Simulation summary

the Re2WTi (01-15) surface (space group R-3m) was studied in r2SCAN, where its workfunction equals 4.4 eV.
the WSc2B6 (10-11) surface (space group P6/mmm) was studied in r2SCAN, where its workfunction equals 3.6 eV.
Within r2SCAN, the AlOs3Sc2 (0001) surface (space group P6_3/mmc) is found to have a workfunction of 3.5 eV.
Within PBEsol, the (10-14) surface of TbThSe2 (space group R-3m) is found to have a workfunction of 2.7 eV.
the GaZnCu2Ni (110) surface (space group I4mm) (NSP calculation) was studied in r2SCAN, where its workfunction equals 4.8 eV.
Within r2SCAN, the RhCoFe2 (103) surface (space group P4/mmm) is found to have a workfunction of 4.5 eV.
Within r2SCAN, the (010) surface of TmPdSn (space group Pnma) is found to have a workfunction of 4.0 eV.
the W2TaSi6 (107) surface (space group I4/mmm) was studied in r2SCAN, where its workfunction equals 4.5 eV.
Within r2SCAN+rVV10, the In2PtBa2As3 (11-20) surface (space group P-6m2) is found to have a workfunction of 3.6 eV.
the Nb5ZrC5 (010) surface (space group C2/m) was studied in r2SCAN, where its workfunction equals 3.6 eV.
the MoZnN2 (10-10) surface (space group P6_3mc) was studied in r2SCAN+rVV10, where its workfunction equals 4.9 eV.
Within r2SCAN, the (112) surface of PdZn3 (space group I4/mmm) is found to have a workfunction of 4.7 eV.
Within r2SCAN, the Zr2O (120) surface (space group Pnnm) is found to have a workfunction of 3.6 eV.
Within r2SCAN, the Be2Au (311) surface (space group Fd-3m) is found to have a workfunction of 5.0 eV.
Within r2SCAN, the Mo3C2 (131) surface (space group C2/m) is found to have a workfunction of 4.2 eV.
Within r2SCAN+rVV10, the Pb3SbTe2 (01-12) surface (space group P-3m1) is found to have a workfunction of 4.8 eV.